## Bi2Se2Te, sheet
DFT (LDA) results
remark: doubtful: it includes the strain energy of another functional's geometry
formation energy: -0.22 eV per atom

## BaPBr [Cc]
SevenNet-l3i5 (machine-learned potential) results
remark: doubtful: it relaxed to a cell whose proportions differ from the given one's by over 8%
bulk elastic modulus: 28 GPa

## CsKPtC2 [P2/m], 1 + 1 superlattice
DFT-r2SCAN results
average distance between Cs and its 9 nearest neighbours: 3.430 Å
average distance between K and its 9 nearest neighbours: 3.440 Å

## TaNbCN [Pmma], 1 + 1 superlattice
DFT-PBE results
average volume per atom: 11.0 Å³ per atom

## antiperovskite Y3AlC
optB88-vdW results
calculated band gap: 0.00 eV

## EuCd2Sb2 [P-3m1]
DFT-PBE results
average volume per atom: 30.3 Å³ per atom

## NiAuMgZn [P4/mmm], 2 + 2 superlattice
DFT (LDA) results
calculated band gap: 0.00 eV

## Hf6AlSn [Pm-3]
DFT-r2SCAN results
formation energy: -0.19 eV per atom

## InTe, sheet, two layers, turned 180°, Te over Te
DFT (LDA) results
CBM depth below vacuum: 4.14 eV

## Pt6SbAs [P4/nmm], 2 + 2 superlattice
vdW-DF-C09 results
near-Fermi-level density of states (DOS, window half-width ≈ 0.4 eV): 0.469 states/eV per atom

## CoZnOSe [P3m1]
DFT-PBEsol results
average volume per atom: 15.7 Å³ per atom

## NiRuSi4 [P4/nmm], 2 + 2 superlattice
DFT-PBEsol results
crystallographic density Dx: 5.428 g/cm³
mean nearest-neighbor separation: 2.368 Å
unit cell dimension a: 3.818 Å
unit cell dimension c: 11.42 Å
average distance between Ni and its 8 nearest neighbours: 2.334 Å
average distance between Ru and its 8 nearest neighbours: 2.436 Å

## MoTeSe [R3m]
LDA (VWN) results
electron band mass: 0.49 m_e

## PbSnSSe [R3m]
DFT-PBE results
formation energy: -0.48 eV per atom

## alpha-ZrSi
WC results
remark: doubtful: it includes the strain energy of another functional's geometry
formation energy: -1.01 eV per atom
measured: formation enthalpy -35.3 kcal/mol (B27, 298 K)

## CsKSn2P2 [P3m1], 1 + 1 superlattice
LAK results
average volume per atom: 32.9 Å³ per atom

## WSeS [P-6m2], 4 + 4 superlattice
optB88-vdW results
electron band mass: 0.68 m_e

## Fe2NiPtB4 [Pm], 1 + 1 superlattice
SCAN results
near-Fermi-level density of states (DOS, window half-width ≈ 0.4 eV): 0.405 states/eV per atom
spin polarization ratio near the Fermi energy: -9.71 %
maximum spin magnetic moment on a single atom: 1.893 μ_B

## Mg3Zn3S2Se4 [Pmn21], 2 + 2 superlattice
TPSS results
remark: doubtful: it includes the strain energy of another functional's geometry
formation energy: -1.03 eV per atom

## AgCu2Sn [Pmm2]
DFT-PBEsol results
unit cell dimension a: 4.406 Å
unit cell dimension b: 5.562 Å
unit cell dimension c: 5.025 Å
crystallographic density Dx: 9.538 g/cm³
mean nearest-neighbor separation: 2.718 Å
average distance between Cu and its 12 nearest neighbours: 2.787 Å

## WMoSe4 [P-6m2]
rVV10 results
C44: 14.10 GPa
Poisson's ratio from the Hill-averaged bulk and shear moduli: 0.236

## CoTe2, sheet, two layers, parallel, Te over Te
DFT-PBEsol results
near-Fermi-level density of states (DOS, window half-width ≈ 0.2 eV): 0.731 states/eV per atom

## MoS2, sheet, two layers, turned 180°, S over a hollow
DFT-HSE06 results
calculated band gap: 1.87 eV

## In4AlGaSb6 [P3m1], 2 + 2 superlattice
revPBE results
calculated band gap: 0.00 eV